{"compound": "amorphous AlZrLuOx (Al:Zr:Lu = 60:29:11)", "method": "r2SCAN+rVV10", "remark": "a learned potential made the glass; this method failed its lab check; its conductivities tend to be low", "k_AF (T = 300 K) [W/m·K]": 1.05, "thermal diffusivity κ/(ρc) at 300 K [mm²/s]": 0.428}
{"compound": "amorphous Ge–Te (32 at.% Ge and 68 at.% Te)", "method": "r2SCAN+rVV10", "remark": "a learned potential made the glass; this method failed its lab check; its conductivities tend to be low", "Allen-Feldman thermal conductivity at 600 K [W/m·K]": 0.139}